compound; symmetry; system; functional; remark; result; experiment
CuAs₂Te₂; R3̄m, No. 166; -; rev-vdW-DF2; -; net magnetic moment 0.00 μB per atom; -
Li₆CaPb₂Bi; Immm, No. 71; -; r2SCAN; -; net magnetic moment 0.00 μB per atom; -
Rh₂Ga₉(101) surface; I4/m, No. 87; -; r2SCAN; -; surface energy 0.47 J/m²; -
HfSeS(011̄3) surface; P3m1, No. 156; -; r2SCAN+D4; -; surface energy 0.44 J/m²; -
PaOs3B; Pm-3m; -; r2SCAN+rVV10; -; "density 18.26 g/cm³; energy above competing phases 21 meV/atom; cohesive energy 8.18 eV/atom; states at Fermi level 0.23 per eV per atom"; -
TlNbI₃Br₂Cl(010) surface; P1, No. 1; -; r2SCAN+rVV10; perhaps lowered by a distortion; surface energy 0.16 J/m²; -
Cs₃NaCuSiAs₃; P6̄, No. 174; -; r2SCAN with independent particles and HSE06's gap, where absorption reaches 1 per μm; by direct transitions alone, 0.12 eV above the indirect gap; photon energy at which absorption reaches 1 per μm 1.28 eV; -
wulfenite (PbMoO4); I41/a; temperature: 300; r2SCAN+U; -; "lattice thermal conductivity in its best direction at 300 K by the Boltzmann equation in r2SCAN+U 1.40 W/(m K); mean lattice thermal conductivity with one isotope of each element at 300 K by the Boltzmann equation in r2SCAN+U 1.33 W/(m K); share of the heat-carrying phonons' scattering that is by four-phonon collisions at 300 K by the Boltzmann equation in r2SCAN+U 18.8 %; free path beyond which half of the heat is carried at 300 K by the Boltzmann equation in r2SCAN+U 3.5 nm; lattice thermal conductivity along a at 300 K by the Boltzmann equation in r2SCAN+U 1.40 W/(m K); lattice thermal conductivity along b at 300 K by the Boltzmann equation in r2SCAN+U 1.40 W/(m K)"; thermal conductivity 1.5 W/(m K) (same along a and c)